| formula | system | functional | remark | mean Bader charge of the interlayer's S atoms [e] | shortest S-Mo distance [Å] |
|---|---|---|---|---|---|
| the bcc Mo(110) / 3.6 S atoms per nm² / bcc Mo(110) junction | listed from the bottom up, close-packed rows parallel | DFT (r2SCAN) | an idealized interface | -1.06 | 2.43 |